compound & space group & case & method & remark & substitution energy E_sub [eV] \\
\hline
NiAs-type scandium monotelluride & - & substitutional Ag impurity at the Sc site, 1 in 18 & PBEsol & doubtful & 1.7 \\
BaGa2Se4 & Cccm & P substituting for Se (site 1 of 2), 1 in 16 & HSE06 & doubtful: it includes the strain energy of another functional's geometry & 2.4 \\
CoAuSn6 & R-3 & Ni substituting for Co, 1 in 4 & LDA & doubtful: it includes the strain energy of another functional's geometry & -0.5 \\
Al2Ga3P2As3 & C2 & substitutional Cd impurity at the Ga site (next to 3 As and 1 P), 1 in 9 & r2SCAN & - & 1.6 \\
ZnSnSb2 & I-42d & Li substituting for Zn, 1 in 8 & HSE06 & doubtful: it includes the strain energy of another functional's geometry & 0.3 \\
Nb3S4 & P-3m1 & substitutional Sb impurity at the Nb site (site 1 of 2), 1 in 12 & HSE06+D3(BJ) & - & 4.9 \\
rocksalt titanium monocarbide & Fm-3m & substitutional Pd impurity at the Ti site, 1 in 16 & optPBE-vdW & doubtful: it includes the strain energy of another functional's geometry & 5.0 \\
SnSb2Te4 & R-3m & Se substituting for Te (3-fold site), 1 in 16 & PET-OMAD-S (machine-learned potential) & doubtful: it includes the strain energy of another functional's geometry & -0.1 \\
Ga7BAs4Sb4 & Amm2 & substitutional S impurity at the As site (site 1 of 3), 1 in 8 & HSE06 & doubtful: it includes the strain energy of another functional's geometry & 0.7 \\
LuCuSi & P63/mmc & Ca substituting for Lu, 1 in 8 & rev-vdW-DF2 & doubtful: it includes the strain energy of another functional's geometry & 0.6 \\
CuSr2Ba & R3m & substitutional Na impurity at the Sr site (site 1 of 2), 1 in 14 & PET-MAD-S 1.6 (machine-learned potential) & - & 0.7 \\
GaTi6Si & P-6m2 & substitutional Al impurity at the Si site, 1 in 6 & GAM & - & 1.2 \\
Sn4In3AgBa2 & C222 & substitutional Ga impurity at the Sn site (site 1 of 3), 1 in 12 & PET-MAD-S 1.6 (machine-learned potential) & - & -0.2 \\
KNbO3 & Pm & As substituting for Nb, 1 in 8 & rev-vdW-DF2 & doubtful: it includes the strain energy of another functional's geometry & 6.2 \\
Hf2ZrNb2S10 & P3m1 & Ta substituting for Nb (site 1 of 2), 1 in 6 & vdW-DF2 & doubtful: it includes the strain energy of another functional's geometry & 0.0 \\
Tb2NiAs2 & P63/mmc & P substituting for As (3-fold site), 1 in 12 & PBEsol & - & -0.5 \\
Cu2AsO4 & I4_1/amd & substitutional Si impurity at the As site, 1 in 4 & r2SCAN+D3(BJ) & doubtful: it includes the strain energy of another functional's geometry & -4.9 \\
CuY2Mg3 & R-3m & substitutional Lu impurity at the Y site, 1 in 8 & HSE06 & - & 0.1 \\
WNb2TiC2 & Pm & substitutional Si impurity at the C site (next to 5 Nb and 1 Ti), 1 in 8 & PBEsol & - & 3.3 \\
InSn2SbSe5 & P2_1 & substitutional Tl impurity at the Sn site (2-fold site), 1 in 8 & r2SCAN & doubtful: it includes the strain energy of another functional's geometry & 0.1 \\
delta-Al3Pd2 & - & substitutional Zn impurity at the Pd site, 1 in 18 & r2SCAN+SOC & doubtful: it includes the strain energy of another functional's geometry & 1.8 \\
CuSbSnS4 & Imma & substitutional Ti impurity at the Sn site, 1 in 4 & r2SCAN & - & -3.3 \\
ordered Sn0.125Ge0.25Si0.625 & Pm & substitutional C impurity at the Ge site (next to 3 Si and 1 Sn), 1 in 8 & GAM & doubtful: it includes the strain energy of another functional's geometry & 1.9 \\
M-type GdTaO4 & C2/c & P substituting for O (3-fold site), 1 in 16 & PBEsol & - & 7.3 \\